Computed values

Calculations on PtSnSe₃ in C2/m, monoclinic with hybrid DFT (HSE06) yield a calculated smallest direct gap of 1.604 eV.

Calculations on CdSiO₃ in R3̄, rhombohedral with SevenNet-0 (machine-learned potential) yield a formation energy of -2.01 eV per atom. In the lab, CdSiO3 (phase not stated) shows a formation enthalpy of -1189 kJ/mol, or -2.465 eV/atom (298 K).

Calculations on C₆H₆N₄O₂ in P1̄, triclinic (-1% biaxial strain in the (100) plane) with HISS (remark: doubtful) yield a mean electron effective mass of 2.52 electron masses.

With DFT-PBEsol, we obtain for Ga₂Al₄N₃P₃ in Cm, monoclinic (+2% biaxial strain in the (100) plane, other dimensions held) a calculated smallest direct gap of 0.310 eV.